Computed values

Task: estimate the DFT (r2SCAN) result for ScAlCr2S6 (R3).
Answer: Al–S nearest-neighbor distance 2.39 Å, Cr–S nearest-neighbor distance 2.39 Å and Sc–S nearest-neighbor distance 2.53 Å

Task: estimate the DFT (r2SCAN) result for ScPdGe (Pnma).
Answer: Pd–Ge nearest-neighbor distance 2.51 Å and Sc–Ge nearest-neighbor distance 2.87 Å

Task: estimate the DFT (r2SCAN) result for Gd₂YCuAl₃Si₂ (Amm2).
Answer: Cu–Al nearest-neighbor distance 2.65 Å, Al–Si nearest-neighbor distance 2.71 Å, Y–Cu nearest-neighbor distance 2.80 Å and Gd–Cu nearest-neighbor distance 2.83 Å

Q: What does DFT (r2SCAN) give for BaNi₂P₄ (I4/mmm)?
A: The Ni–P nearest-neighbor distance is 2.21 Å and the Ba–P nearest-neighbor distance is 3.28 Å.

Task: estimate the DFT (r2SCAN) result for Na₂Au₂PuSe₄ (C2/m).
Answer: Au–Se nearest-neighbor distance 2.53 Å, Pu–Se nearest-neighbor distance 2.88 Å and Na–Au nearest-neighbor distance 3.05 Å

Q: What does DFT (r2SCAN) give for Pt₃CuGa (C2/c)?
A: The Pt–Cu nearest-neighbor distance is 2.57 Å and the Pt–Ga nearest-neighbor distance is 2.58 Å.

Task: estimate the DFT (r2SCAN) result for Ti₁₀Ge₃As₃ (P6̄2m).
Answer: Ti–As nearest-neighbor distance 2.56 Å, Ti–Ge nearest-neighbor distance 2.56 Å and Ti–Ti nearest-neighbor distance 2.58 Å

Task: estimate the DFT (r2SCAN) result for Sr₂Pt (Fm3̄m).
Answer: Sr–Pt nearest-neighbor distance 3.18 Å

Task: estimate the r2SCAN+rVV10 result for C₁₇H₁₁N₂O₄Re (P1̄).
Answer: H–C nearest-neighbor distance 1.08 Å, C–O nearest-neighbor distance 1.16 Å, N–C nearest-neighbor distance 1.33 Å, C–C nearest-neighbor distance 1.37 Å and Re–C nearest-neighbor distance 1.90 Å

Q: What does r2SCAN+rVV10 give for KMgInCl₄ (P2₁/m)?
A: The Mg–Cl nearest-neighbor distance is 2.31 Å, the In–Cl nearest-neighbor distance is 3.10 Å and the K–Cl nearest-neighbor distance is 3.11 Å.

Q: What does r2SCAN+rVV10 give for AlNSeBr₃ (P2₁/c)?
A: The N–Se nearest-neighbor distance is 1.81 Å, the Al–N nearest-neighbor distance is 1.90 Å and the Al–Br nearest-neighbor distance is 2.27 Å.

Task: estimate the DFT (r2SCAN) result for Sc₃RhO (I4/mcm).
Answer: Sc–O nearest-neighbor distance 2.18 Å and Sc–Rh nearest-neighbor distance 2.72 Å

Q: What does r2SCAN+rVV10 give for NaGaCl3 (P21/c)?
A: The Ga–Cl nearest-neighbor distance is 2.24 Å and the Na–Cl nearest-neighbor distance is 2.76 Å.

Q: What does r2SCAN+U give for Ag3CrF7 (Cmmm)?
A: The Cr–F nearest-neighbor distance is 1.90 Å and the Ag–F nearest-neighbor distance is 2.18 Å.

Q: What does DFT (r2SCAN) give for TiCuGa₂ (P4/mmm)?
A: The Cu–Ga nearest-neighbor distance is 2.71 Å and the Ti–Ga nearest-neighbor distance is 2.71 Å.

Task: estimate the DFT (r2SCAN) result for Na₂Mn(NH₂)₄ (P2₁/c).
Answer: N–H nearest-neighbor distance 1.02 Å, Mn–N nearest-neighbor distance 2.09 Å and Na–N nearest-neighbor distance 2.44 Å

Q: What does DFT (r2SCAN) give for Cu₁₅Ta₃Nb₂S₂₀ (P4̄2m)?
A: The Nb–S nearest-neighbor distance is 2.31 Å, the Ta–S nearest-neighbor distance is 2.31 Å and the Cu–S nearest-neighbor distance is 2.35 Å.

Task: estimate the DFT (r2SCAN) result for La₂Ni₄PtGe₃ (P4̄m2).
Answer: Ni–Ge nearest-neighbor distance 2.38 Å, Ni–Pt nearest-neighbor distance 2.49 Å and La–Ni nearest-neighbor distance 3.15 Å

Task: estimate the DFT (r2SCAN) result for CuNbS₂ (P6₃/mmc).
Answer: Cu–S nearest-neighbor distance 2.14 Å and Nb–S nearest-neighbor distance 2.48 Å

Task: estimate the DFT (r2SCAN) result for CaCoH4 (Cmcm).
Answer: Co–H nearest-neighbor distance 1.56 Å and Ca–H nearest-neighbor distance 2.29 Å

Q: What does DFT (r2SCAN) give for NiSi (Pmmn)?
A: The Ni–Si nearest-neighbor distance is 2.33 Å.

Task: estimate the DFT (r2SCAN) result for GdAlH₆ (R3̄m).
Answer: Al–H nearest-neighbor distance 1.71 Å and Gd–H nearest-neighbor distance 2.32 Å

Q: What does DFT (r2SCAN) give for ScMoC₂ (P6₃/mmc)?
A: The Mo–C nearest-neighbor distance is 2.17 Å and the Sc–C nearest-neighbor distance is 2.29 Å.

Task: estimate the r2SCAN+rVV10 result for C₄H₈Cl₃MoO₂ (P1̄).
Answer: H–C nearest-neighbor distance 1.09 Å, C–O nearest-neighbor distance 1.48 Å, Mo–O nearest-neighbor distance 1.66 Å and Mo–Cl nearest-neighbor distance 2.31 Å